Relaxed structures from a DFT study of a regular Ga-O bond near the interface of Al2O3 on GaN(0001)

They can include metastable forms and reference structures, such as a clean host or a free molecule. Learned potentials proposed many of the starting structures, and made any amorphous part.

A reaction's end (Al52Ga75H6N75O80), relaxed in r2SCAN:
288
Lattice="11.4785 0 0 -0.4415 11.47 0 -0.3313 -0.3754 23.6772" pbc="T T T"
N 7.872 5.506 0.038
N 0.796 10.099 0.036
N 8.747 2.463 0.105
N 2.532 4.01 0.083
N 10.96 4.794 0.121
N 6.971 8.563 0.148
N 6.544 0.181 0.228
N 0.341 1.695 0.188
N 4.756 6.272 0.16
N 1.69 7.07 0.247
N 3.913 9.376 0.192
N 10.054 7.841 0.289
N 9.159 10.894 0.283
Ga 5.165 1.492 0.673
Ga 2.161 2.2 0.704
Ga 7.364 3.746 0.669
Ga 4.318 4.479 0.749
Ga 2.548 10.636 0.742
Ga 8.304 0.74 0.847
Ga 10.48 3.017 0.764
Ga 1.229 5.251 0.798
Ga 9.585 6.012 0.801
Ga 6.562 6.758 0.766
Ga 3.489 7.58 0.811
Ga 0.349 8.366 0.83
Ga 5.677 9.836 0.825
Ga 10.969 11.346 0.796
Ga 8.691 9.088 0.883
N 5.184 1.45 2.661
N 2.112 2.209 2.672
N 10.503 2.979 2.715
N 7.396 3.734 2.668
N 4.307 4.497 2.71
N 1.229 5.271 2.74
N 9.614 6.022 2.75
N 6.529 6.793 2.725
N 3.437 7.57 2.748
N 2.539 10.631 2.705
N 10.954 11.383 2.737
N 8.287 0.699 2.773
N 0.356 8.339 2.765
N 8.723 9.097 2.805
N 5.648 9.863 2.76
Ga 3.431 0.943 3.342
Ga 5.64 3.222 3.328
Ga 6.507 0.193 3.363
Ga 0.352 1.705 3.357
Ga 8.728 2.492 3.364
Ga 2.548 3.983 3.357
Ga 10.943 4.755 3.382
Ga 7.84 5.504 3.351
Ga 4.761 6.28 3.352
Ga 1.673 7.051 3.389
Ga 10.059 7.81 3.385
Ga 6.954 8.574 3.398
Ga 3.866 9.364 3.365
Ga 0.795 10.121 3.4
Ga 9.179 10.892 3.392
N 6.511 0.185 5.312
N 3.417 0.94 5.301
N 0.342 1.698 5.314
N 8.738 2.475 5.32
N 5.638 3.226 5.288
N 2.533 3.986 5.316
N 10.939 4.751 5.335
N 7.842 5.517 5.301
N 4.749 6.292 5.304
N 1.657 7.047 5.337
N 10.056 7.812 5.333
N 6.955 8.59 5.339
N 3.855 9.361 5.316
N 0.778 10.112 5.344
N 9.18 10.887 5.339
Ga 5.178 1.45 5.945
Ga 7.402 3.739 5.944
Ga 4.308 4.5 5.92
Ga 6.522 6.793 5.937
Ga 3.424 7.572 5.946
Ga 5.621 9.872 5.948
Ga 11.385 -0.077 5.989
Ga 8.283 0.687 5.952
Ga 2.097 2.205 5.974
Ga 10.505 2.966 5.978
Ga 1.219 5.265 5.985
Ga 9.604 6.024 5.952
Ga 0.337 8.327 5.981
Ga 8.735 9.097 5.958
Ga 2.538 10.634 5.977
N -0.085 -0.086 7.946
N 8.282 0.674 7.902
N 5.162 1.448 7.892
N 2.085 2.203 7.936
N 10.513 2.954 7.941
N 7.407 3.736 7.892
N 4.302 4.506 7.863
N 9.594 6.018 7.897
N 6.525 6.804 7.879
N 3.412 7.577 7.895
N 0.329 8.322 7.933
N 8.74 9.098 7.905
N 5.606 9.88 7.894
N 2.52 10.633 7.929
N 1.207 5.268 7.957
Ga 6.503 0.197 8.537
Ga 8.73 2.453 8.537
Ga 5.628 3.232 8.494
Ga 2.558 3.982 8.541
Ga 7.832 5.524 8.545
Ga 4.75 6.296 8.476
Ga 6.95 8.609 8.483
Ga 3.843 9.361 8.548
Ga 3.409 0.938 8.59
Ga 0.342 1.675 8.638
Ga 10.893 4.756 8.574
Ga 1.661 7.069 8.57
Ga 10.039 7.789 8.552
Ga 0.774 10.09 8.611
Ga 9.181 10.885 8.559
N 5.63 3.244 10.418
N 4.754 6.308 10.397
N 6.938 8.644 10.409
N 6.486 0.227 10.48
N 8.737 2.45 10.474
N 2.584 3.987 10.502
N 10.864 4.76 10.547
N 7.803 5.527 10.504
N 10.012 7.761 10.49
N 3.821 9.367 10.5
N 9.2 10.884 10.507
N 3.384 0.94 10.551
N 0.341 1.644 10.649
N 1.668 7.062 10.554
N 0.778 10.033 10.579
Ga 7.389 3.717 11.045
Ga 1.212 5.246 10.991
Ga 6.486 6.849 11.041
Ga 8.709 9.103 11.019
Ga 5.613 9.909 11.041
Ga 5.16 1.503 11.143
Ga 10.468 2.947 11.143
Ga 4.371 4.543 11.054
Ga 3.468 7.567 11.104
Ga 8.27 0.666 11.166
Ga 2.115 2.24 11.237
Ga 0.269 8.249 11.224
Ga 2.513 10.626 11.216
Ga 9.52 6.034 11.273
Ga -0.534 11.275 11.291
H 8.309 0.601 12.698
O 1.125 5.18 12.818
O 6.543 7.335 12.813
O 4.936 1.807 12.943
O 7.346 3.372 12.871
O 4.801 4.68 12.894
O 3.936 7.364 12.894
O 8.848 9.005 12.865
O 5.329 9.945 12.864
O -0.169 7.824 13.045
O 1.852 2.591 13.082
O 10.408 3.084 13.07
O 8.972 6.115 13.119
O -0.279 10.689 13.112
O 2.548 10.913 13.111
Al 8.069 7.627 13.647
Al 5.644 3.242 13.723
Al 0.491 3.768 13.791
Al 5.3 8.316 13.792
Al 8.754 2.925 13.88
Al 0.942 6.576 13.915
Al 10.324 9.206 13.883
Al 4.2 10.906 13.886
Al 4.068 5.913 13.968
O 1.883 8.168 14.063
H 2.833 8.235 14.235
Al 1.565 -0.168 14.319
Al 2.758 2.544 14.628
H 1.458 8.951 14.599
O 8.636 1.343 14.732
O -0.271 5.349 14.783
O 2.501 5.923 14.844
Al 9.361 5.762 14.888
O 6.926 8.601 14.856
O 4.191 9.373 14.927
O 4.15 3.616 15.019
O 5.502 0.422 15.051
O 0.338 0.911 15.086
O 5.091 6.817 15.076
O 9.581 7.666 15.065
O 6.667 2.973 15.231
O 9.022 4.029 15.188
O 9.423 10.244 15.172
O 2.972 0.892 15.256
Al 10.105 0.509 15.352
O 1.266 3.267 15.414
O 0.927 9.904 15.413
Al 7.003 1.166 15.59
O 7.539 5.939 15.636
Al 7.944 9.628 15.928
Al 6.501 7.298 16.137
Al 7.493 4.224 16.287
Al 4.453 0.854 16.505
Al 2.434 6.413 16.541
O 7.261 11.097 16.548
Al 0.566 1.967 16.635
Al -0.145 5.004 16.574
Al 4.056 9.142 16.646
Al 4.391 3.967 16.758
O 10.292 1.36 16.873
O 9.755 5.84 16.932
O 2.572 8.178 16.865
O 0.789 6.361 17.003
Al 9.64 7.622 16.998
Al 1.044 9.203 16.997
O 7.98 8.273 17.081
O 6.128 1.433 17.205
O 3.818 2.389 17.316
O 5.325 8.059 17.346
O 5.964 4.539 17.384
O 10.819 8.897 17.425
O 3.939 10.74 17.437
O -0.118 3.507 17.524
O 3.293 5.2 17.488
O 8.52 3.824 17.771
Al 9.586 2.464 18.033
Al 7.147 0.378 18.076
O 1.463 1.356 18.073
O 1.607 9.879 18.564
Al 9.085 5.367 18.678
O 8.482 1.203 18.774
Al 3.358 2.355 19.019
O 9.72 7.239 18.988
Al 5.081 7.684 19.068
Al 10.265 9.277 19.121
Al 1.518 0.011 19.23
Al 5.924 4.662 19.215
O 5.889 10.794 19.231
O 8.674 10.118 19.333
Al 4.066 10.653 19.345
O -0.632 10.995 19.328
Al 0.303 3.461 19.4
O 2.13 3.664 19.352
Al 2.948 5.312 19.39
O 3.758 8.807 19.442
O 10.57 2.177 19.529
O 10.71 4.958 19.464
O 4.676 6.024 19.463
O 1.703 6.638 19.51
O 3.392 0.628 19.594
Al 9.856 0.488 19.672
O 4.835 3.296 19.686
O 7.567 5.224 19.707
Al 1.961 8.434 19.697
Al -0.172 6.66 19.807
O 6.51 8.101 19.935
Al 7.104 9.701 19.86
O 0.126 8.496 20.084
O 1.575 -0.249 21.154
O 6.736 2.083 21.349
O 0.542 3.625 21.32
O 3.066 5.122 21.309
O 3.973 10.636 21.318
O 9.321 0.625 21.41
O 3.416 2.295 21.544
O 5.831 4.78 21.537
O 2.043 8.672 21.499
Al 5.257 2.952 21.575
O 8.97 3.858 21.584
O 10.793 6.324 21.556
O 7.237 9.772 21.631
Al 3.169 0.47 21.684
Al 7.624 5.143 21.652
O 8.032 6.934 21.727
O 10.026 9.27 21.732
O 4.839 7.657 21.751
Al 0.474 9.612 21.767
Al 8.356 2.133 21.892
Al 2.239 3.644 21.876
Al 10.613 4.526 21.914
Al 6.64 8.079 21.886
Al 4.495 5.905 21.971
Al 3.676 9.02 22.017
Al 9.642 7.532 22.14
Al 8.763 10.482 22.143
H -0.009 1.297 22.843
H 6.248 -0.221 22.884
H 1.351 6.722 22.904
N 5.266 2.875 23.649
N 3.098 0.522 23.653

A reaction's end (Al52Ga75H6N75O80), relaxed in r2SCAN:
288
Lattice="11.4785 0 0 -0.4415 11.47 0 -0.3313 -0.3754 23.6772" pbc="T T T"
N 7.863 5.495 0.037
N 0.795 10.087 0.028
N 8.746 2.455 0.108
N 2.532 4.009 0.073
N 10.955 4.786 0.117
N 6.964 8.551 0.144
N 6.543 0.174 0.218
N 0.34 1.688 0.178
N 4.749 6.264 0.157
N 1.687 7.064 0.246
N 3.905 9.365 0.18
N 10.044 7.832 0.299
N 9.152 10.883 0.286
Ga 5.164 1.482 0.667
Ga 2.161 2.197 0.69
Ga 7.363 3.736 0.675
Ga 4.317 4.471 0.748
Ga 2.547 10.629 0.735
Ga 8.303 0.733 0.847
Ga 10.48 3.01 0.762
Ga 1.226 5.246 0.793
Ga 9.58 6.002 0.802
Ga 6.557 6.75 0.768
Ga 3.485 7.573 0.812
Ga 0.345 8.358 0.83
Ga 5.673 9.83 0.814
Ga 10.967 11.339 0.787
Ga 8.683 9.08 0.888
N 5.199 1.455 2.652
N 2.123 2.214 2.655
N 10.512 2.983 2.709
N 7.408 3.74 2.67
N 4.321 4.5 2.703
N 1.238 5.273 2.732
N 9.622 6.024 2.747
N 6.543 6.796 2.724
N 3.451 7.571 2.745
N 5.664 9.866 2.748
N 2.553 10.635 2.696
N 10.964 11.387 2.728
N 8.297 0.704 2.77
N 0.365 8.341 2.761
N 8.733 9.098 2.804
Ga 3.445 0.953 3.327
Ga 0.366 1.714 3.343
Ga 5.653 3.228 3.329
Ga 2.563 3.987 3.346
Ga 6.519 0.196 3.36
Ga 8.739 2.496 3.365
Ga 10.951 4.76 3.377
Ga 7.853 5.511 3.36
Ga 4.778 6.281 3.351
Ga 1.686 7.054 3.382
Ga 10.07 7.812 3.384
Ga 6.967 8.577 3.402
Ga 3.885 9.369 3.353
Ga 0.808 10.126 3.388
Ga 9.188 10.894 3.385
N 6.536 0.199 5.306
N 3.446 0.965 5.282
N 0.367 1.724 5.297
N 8.758 2.489 5.32
N 5.663 3.248 5.288
N 2.565 4 5.298
N 10.954 4.767 5.326
N 7.871 5.537 5.311
N 4.785 6.303 5.3
N 1.686 7.057 5.327
N 10.082 7.824 5.332
N 6.989 8.601 5.342
N 3.894 9.374 5.297
N 0.805 10.13 5.33
N 9.197 10.896 5.328
Ga 5.209 1.47 5.936
Ga 7.427 3.76 5.948
Ga 4.331 4.52 5.929
Ga 3.462 7.585 5.926
Ga 2.58 10.654 5.937
Ga -0.078 -0.051 5.955
Ga 8.308 0.699 5.952
Ga 2.123 2.226 5.962
Ga 10.526 2.986 5.975
Ga 1.242 5.266 5.959
Ga 9.633 6.043 5.969
Ga 6.551 6.811 5.955
Ga 0.366 8.34 5.965
Ga 8.768 9.108 5.969
Ga 5.659 9.885 5.951
N -0.07 -0.04 7.897
N 8.32 0.693 7.902
N 5.21 1.483 7.879
N 2.119 2.235 7.924
N 10.537 2.985 7.936
N 7.44 3.773 7.895
N 4.329 4.541 7.875
N 1.234 5.258 7.911
N 9.641 6.053 7.925
N 6.572 6.837 7.897
N 3.469 7.6 7.863
N 0.386 8.346 7.918
N 8.802 9.113 7.922
N 5.669 9.899 7.895
N 2.59 10.672 7.876
Ga 6.54 0.224 8.535
Ga 8.755 2.48 8.529
Ga 5.661 3.268 8.496
Ga 4.795 6.334 8.505
Ga 1.724 7.041 8.492
Ga 7.016 8.637 8.521
Ga 3.895 9.384 8.52
Ga 0.825 10.164 8.494
Ga 3.455 0.977 8.554
Ga 0.372 1.706 8.615
Ga 2.585 4.013 8.56
Ga 10.939 4.777 8.588
Ga 7.874 5.558 8.569
Ga 10.108 7.819 8.583
Ga 9.222 10.906 8.567
N 5.663 3.293 10.42
N 4.802 6.374 10.423
N 1.742 6.986 10.418
N 0.848 10.189 10.416
N 6.525 0.269 10.477
N 3.439 1.008 10.509
N 8.75 2.482 10.463
N 2.61 4.024 10.537
N 7.86 5.574 10.532
N 7.051 8.691 10.456
N 3.891 9.42 10.459
N 9.253 10.915 10.521
N 0.371 1.685 10.618
N 10.906 4.768 10.567
N 10.172 7.807 10.572
Ga 0.528 8.377 10.962
Ga 5.676 9.941 11.038
Ga 5.2 1.55 11.136
Ga 10.48 2.955 11.123
Ga 7.417 3.759 11.058
Ga 4.407 4.603 11.052
Ga 1.234 5.266 11.093
Ga 6.538 6.903 11.093
Ga 3.447 7.654 11.147
Ga 8.838 9.139 11.122
Ga 2.586 10.7 11.116
Ga 8.307 0.698 11.158
Ga 2.144 2.263 11.213
Ga -0.032 -0.15 11.262
Ga 9.591 6.052 11.298
O 1.82 8.544 12.413
H 8.352 0.645 12.692
O 4.897 1.824 12.936
O 7.312 3.349 12.875
O 4.826 4.715 12.908
O 1.028 5.086 12.936
O 6.709 7.42 12.855
O 4.125 7.46 12.854
H 2.069 9.368 12.888
O 5.419 10.017 12.866
O 9.168 8.992 12.966
O 1.82 2.475 13.073
O 10.348 2.95 13.057
O 9.058 6.114 13.144
O -0.171 10.712 13.072
O 2.599 10.936 13.078
H 0.95 8.097 13.313
Al 5.608 3.246 13.736
Al 8.242 7.693 13.706
Al 0.423 3.574 13.789
Al 5.393 8.393 13.806
Al 8.701 2.853 13.871
Al 4.165 6.048 13.888
O 0.127 7.745 13.854
Al 4.241 10.917 13.875
Al 10.599 9.319 14.136
Al 1.583 -0.16 14.322
Al 0.833 6.205 14.369
Al 2.765 2.493 14.598
O 2.605 6.118 14.72
O 8.588 1.295 14.761
O 11.026 4.993 14.83
Al 9.251 5.657 14.923
O 6.981 8.639 14.898
O 4.251 9.417 14.921
O 4.11 3.581 15.012
O 5.466 0.453 15.07
O 0.312 0.909 15.093
O 5.151 6.845 15.086
O 8.863 3.948 15.203
O 9.456 7.525 15.181
O 2.938 0.846 15.274
O 6.576 2.936 15.261
O 0.759 9.851 15.305
O 9.458 10.246 15.29
Al 10.081 0.526 15.393
O 1.302 3.214 15.408
Al 6.966 1.157 15.626
O 7.515 5.886 15.803
Al 7.955 9.637 16.002
Al 6.521 7.316 16.165
Al 7.406 4.158 16.343
O 0.812 6.36 16.407
Al 2.541 6.478 16.444
Al 4.426 0.844 16.527
Al 0.585 1.961 16.65
Al -0.172 4.94 16.601
Al 4.061 9.158 16.615
O 7.234 11.096 16.586
Al 4.335 3.937 16.744
O 2.562 8.205 16.821
O 10.284 1.416 16.882
Al 1.002 9.18 16.89
O 9.802 5.78 17.05
Al 9.572 7.553 17.033
O 7.95 8.29 17.165
O 6.098 1.421 17.251
O 3.778 2.371 17.334
O 5.893 4.471 17.424
O 3.224 5.202 17.435
O 5.299 8.057 17.351
O 10.82 8.78 17.426
O 3.925 10.732 17.45
O -0.031 3.513 17.577
O 8.489 3.785 17.812
Al 7.112 0.358 18.11
O 1.451 1.332 18.087
Al 9.532 2.424 18.083
O 1.557 9.849 18.495
Al 9.055 5.319 18.728
O 8.463 1.159 18.806
Al 3.354 2.332 19.049
O 9.674 7.215 19.047
Al 5.05 7.667 19.064
Al 10.254 9.247 19.103
Al 1.505 -0.03 19.209
Al 5.882 4.634 19.24
O 5.874 10.751 19.248
O 8.669 10.09 19.342
O -0.648 10.968 19.296
Al 0.297 3.428 19.43
O 2.129 3.652 19.37
Al 2.897 5.314 19.36
O 4.623 6.002 19.434
O 1.608 6.623 19.355
O 3.717 8.783 19.43
Al 4.054 10.625 19.351
O 10.55 2.151 19.545
O 10.685 4.927 19.525
O 3.378 0.597 19.6
Al 1.916 8.427 19.646
Al 9.847 0.447 19.69
O 4.826 3.255 19.714
O 7.528 5.198 19.726
Al -0.231 6.653 19.853
O 6.484 8.061 19.935
Al 7.099 9.652 19.85
O 0.102 8.485 20.092
O 1.562 -0.291 21.135
O 0.53 3.593 21.332
O 3.009 5.156 21.291
O 3.952 10.606 21.314
O 9.314 0.601 21.422
O 6.732 2.064 21.355
O 3.393 2.28 21.538
O 5.795 4.769 21.532
O 2.024 8.617 21.468
Al 5.25 2.927 21.588
O 8.953 3.844 21.585
O 10.788 6.319 21.59
O 7.229 9.741 21.622
Al 3.151 0.447 21.673
Al 7.598 5.124 21.667
O 8.018 6.912 21.731
O 4.82 7.637 21.742
O 10.014 9.251 21.745
Al 0.461 9.578 21.762
Al 8.351 2.115 21.898
Al 2.231 3.643 21.867
Al 10.599 4.51 21.909
Al 6.623 8.056 21.887
Al 4.462 5.894 21.972
Al 3.65 8.99 22.004
Al 8.747 10.457 22.149
Al 9.619 7.521 22.156
H -0.014 1.294 22.834
H 6.25 -0.226 22.875
H 1.351 6.719 22.903
N 3.095 0.512 23.641
N 5.263 2.865 23.645

A reaction's end (Al52Ga75H6N75O80), relaxed in r2SCAN:
288
Lattice="11.4785 0 0 -0.4415 11.47 0 -0.3313 -0.3754 23.6772" pbc="T T T"
N 7.865 5.501 0.039
N 0.793 10.092 0.033
N 8.743 2.46 0.111
N 2.53 4.01 0.074
N 10.957 4.789 0.118
N 6.962 8.555 0.148
N 6.539 0.175 0.225
N 0.336 1.69 0.185
N 4.747 6.268 0.171
N 1.684 7.065 0.25
N 3.902 9.369 0.183
N 10.045 7.835 0.298
N 9.151 10.888 0.287
Ga 5.16 1.486 0.667
Ga 2.158 2.199 0.695
Ga 7.359 3.741 0.672
Ga 2.544 10.632 0.737
Ga 8.299 0.735 0.849
Ga 10.478 3.012 0.767
Ga 4.312 4.473 0.753
Ga 1.225 5.246 0.798
Ga 9.579 6.004 0.804
Ga 6.556 6.752 0.771
Ga 3.48 7.578 0.817
Ga 0.343 8.361 0.833
Ga 5.667 9.83 0.82
Ga 10.965 11.339 0.795
Ga 8.681 9.083 0.888
N 5.184 1.443 2.655
N 2.111 2.203 2.665
N 10.503 2.972 2.717
N 7.394 3.728 2.669
N 4.306 4.489 2.711
N 1.228 5.263 2.74
N 6.529 6.785 2.729
N 2.538 10.623 2.701
N 10.954 11.374 2.735
N 8.287 0.692 2.774
N 9.612 6.013 2.753
N 3.435 7.562 2.753
N 0.354 8.33 2.767
N 8.722 9.088 2.808
N 5.647 9.854 2.756
Ga 3.43 0.936 3.336
Ga 5.639 3.214 3.33
Ga 6.505 0.184 3.362
Ga 0.354 1.697 3.355
Ga 8.727 2.485 3.365
Ga 2.548 3.974 3.358
Ga 10.942 4.747 3.386
Ga 7.839 5.497 3.358
Ga 4.761 6.272 3.356
Ga 1.672 7.043 3.393
Ga 10.059 7.801 3.389
Ga 6.953 8.566 3.401
Ga 3.866 9.357 3.365
Ga 0.795 10.112 3.4
Ga 9.179 10.883 3.392
N 6.515 0.175 5.31
N 3.42 0.93 5.294
N 0.346 1.687 5.312
N 8.739 2.467 5.32
N 5.64 3.218 5.29
N 2.538 3.975 5.316
N 10.941 4.741 5.339
N 7.845 5.508 5.308
N 4.755 6.282 5.309
N 1.661 7.034 5.341
N 10.06 7.799 5.338
N 6.963 8.578 5.341
N 3.862 9.349 5.314
N 0.781 10.098 5.343
N 9.185 10.874 5.337
Ga 8.29 0.675 5.948
Ga 5.181 1.44 5.942
Ga 4.312 4.492 5.927
Ga 6.527 6.785 5.947
Ga 3.43 7.561 5.95
Ga 5.629 9.859 5.949
Ga 11.389 -0.089 5.989
Ga 2.103 2.192 5.973
Ga 10.508 2.954 5.977
Ga 7.403 3.73 5.95
Ga 1.223 5.25 5.986
Ga 9.606 6.014 5.961
Ga 0.342 8.313 5.987
Ga 8.742 9.085 5.965
Ga 2.543 10.623 5.971
N -0.077 -0.1 7.944
N 8.299 0.661 7.895
N 5.168 1.437 7.887
N 2.094 2.186 7.933
N 10.517 2.939 7.938
N 7.408 3.727 7.901
N 4.308 4.498 7.872
N 9.597 6.006 7.911
N 6.536 6.798 7.889
N 3.424 7.564 7.896
N 0.341 8.301 7.944
N 8.759 9.083 7.913
N 5.627 9.864 7.89
N 2.53 10.619 7.916
N 1.214 5.243 7.955
Ga 6.518 0.187 8.516
Ga 8.733 2.44 8.534
Ga 5.629 3.217 8.501
Ga 2.567 3.96 8.547
Ga 4.763 6.29 8.493
Ga 6.972 8.6 8.502
Ga 3.857 9.355 8.543
Ga 3.416 0.916 8.592
Ga 0.351 1.661 8.632
Ga 10.898 4.737 8.571
Ga 7.832 5.515 8.562
Ga 1.678 7.039 8.565
Ga 10.05 7.775 8.567
Ga 0.79 10.081 8.607
Ga 9.193 10.87 8.568
N 6.513 0.23 10.448
N 5.624 3.227 10.434
N 4.769 6.31 10.41
N 6.985 8.646 10.432
N 3.396 0.908 10.544
N 8.734 2.44 10.471
N 2.594 3.955 10.514
N 10.863 4.729 10.543
N 7.798 5.516 10.527
N 1.683 7.006 10.548
N 10.032 7.732 10.527
N 3.852 9.377 10.475
N 9.216 10.876 10.516
N 0.351 1.631 10.639
N 0.785 10.014 10.565
Ga 1.213 5.197 10.991
Ga 5.637 9.916 11.008
Ga 5.169 1.469 11.112
Ga 10.466 2.916 11.131
Ga 7.385 3.701 11.052
Ga 4.376 4.548 11.053
Ga 6.498 6.863 11.092
Ga 3.464 7.603 11.131
Ga 8.755 9.105 11.089
Ga 8.279 0.656 11.164
Ga 2.13 2.194 11.24
Ga 0.302 8.216 11.159
Ga 9.52 5.995 11.276
Ga 2.515 10.575 11.29
Ga -0.514 11.267 11.29
H 8.315 0.609 12.699
O 2.283 8.822 12.739
O 1.045 5.025 12.82
O 4.192 7.372 12.825
O 6.7 7.418 12.842
O 5.392 10.057 12.832
O 7.322 3.349 12.88
O 4.779 4.644 12.915
O 9.096 9.011 12.922
O 5.046 1.651 12.968
O 1.851 2.495 13.1
O 10.374 2.982 13.074
O 9.07 6.123 13.14
O -0.213 10.74 13.096
O 2.597 11.214 13.119
O 0.118 7.826 13.206
H 1.408 8.586 13.152
H 2.896 8.928 13.49
Al 5.627 3.193 13.736
Al 8.227 7.69 13.685
Al 0.461 3.599 13.785
Al 5.389 8.428 13.773
Al 4.294 11.161 13.787
Al 8.721 2.884 13.886
Al 4.131 6.006 13.912
Al 0.803 6.342 13.951
Al 10.559 9.279 14.067
Al 1.596 -0.211 14.326
Al 2.736 2.474 14.662
O 2.466 6.228 14.664
O 8.62 1.325 14.769
O -0.323 5.206 14.813
O 4.198 9.468 14.825
Al 9.327 5.716 14.927
O 6.963 8.652 14.877
O 4.109 3.566 15.013
O 5.521 0.46 15.139
O 5.096 6.824 15.115
O 9.608 7.625 15.106
O 0.369 0.855 15.162
O 8.956 3.998 15.19
O 0.74 9.696 15.213
O 9.439 10.263 15.241
O 6.629 2.97 15.255
Al 10.111 0.525 15.393
O 2.959 0.86 15.37
O 1.269 3.231 15.411
Al 7.014 1.189 15.666
O 7.545 5.942 15.685
Al 7.954 9.659 15.981
Al 6.511 7.326 16.138
Al 7.455 4.221 16.304
Al 2.474 6.523 16.427
Al 4.082 9.21 16.546
Al 4.456 0.873 16.563
Al -0.119 5.045 16.61
O 7.265 11.117 16.612
Al 0.581 1.982 16.672
Al 4.358 3.979 16.74
O 0.789 6.495 16.781
O 2.606 8.253 16.773
O 10.289 1.442 16.877
Al 0.998 9.13 16.868
O 9.771 5.821 16.964
Al 9.625 7.605 17.013
O 7.977 8.277 17.102
O 6.139 1.469 17.28
O 5.326 8.125 17.319
O 3.814 2.415 17.353
O 5.929 4.539 17.385
O 3.234 5.246 17.38
O 10.789 8.891 17.415
O -0.041 3.561 17.547
O 3.966 10.749 17.453
O 8.501 3.832 17.787
Al 7.139 0.389 18.134
O 1.461 1.391 18.121
Al 9.551 2.474 18.07
O 1.556 9.861 18.467
Al 9.072 5.368 18.698
O 8.484 1.209 18.815
O 9.702 7.231 18.996
Al 5.058 7.704 19.026
Al 3.361 2.363 19.059
Al 10.268 9.305 19.098
Al 1.525 -0.011 19.199
Al 5.904 4.669 19.212
O 2.146 3.701 19.348
Al 2.918 5.354 19.349
O 8.676 10.121 19.345
Al 4.077 10.643 19.347
O 5.893 10.787 19.269
O -0.636 11.016 19.307
Al 0.316 3.471 19.403
O 4.642 6.032 19.395
O 1.651 6.658 19.428
O 3.729 8.81 19.436
O 10.565 2.2 19.537
O 10.702 4.965 19.484
O 3.395 0.61 19.588
Al 9.866 0.502 19.696
O 4.848 3.293 19.706
O 7.547 5.226 19.713
Al 1.929 8.458 19.65
Al -0.204 6.678 19.83
O 6.483 8.088 19.925
Al 7.11 9.676 19.859
O 0.105 8.515 20.079
O 1.576 -0.275 21.131
O 0.544 3.632 21.316
O 3.042 5.161 21.293
O 3.965 10.625 21.322
O 9.328 0.624 21.427
O 6.739 2.086 21.356
O 3.396 2.297 21.515
O 5.811 4.797 21.536
O 2.027 8.649 21.473
Al 5.259 2.956 21.574
O 8.963 3.862 21.584
O 10.788 6.334 21.571
O 7.239 9.753 21.629
Al 3.16 0.46 21.671
Al 7.61 5.142 21.656
O 8.023 6.931 21.727
O 4.826 7.649 21.749
O 10.022 9.267 21.748
Al 0.467 9.598 21.763
Al 8.356 2.135 21.901
Al 2.24 3.664 21.864
Al 10.609 4.528 21.91
Al 6.625 8.069 21.886
Al 4.474 5.909 21.988
Al 3.656 9.006 22.004
Al 8.757 10.474 22.149
Al 9.627 7.535 22.153
H -0.018 1.293 22.841
H 6.244 -0.228 22.881
H 1.348 6.719 22.907
N 3.092 0.519 23.641
N 5.259 2.872 23.643
